Simulation summary

the reaction CH3C(C)O* → CH3CC* + O* on Si-terminated MnP-type RhSi(011) (axes b < a < c) was studied in RPBE//rev-vdW-DF2, where its energy barrier for the surface reaction from the adsorbed initial state equals 1.46 eV.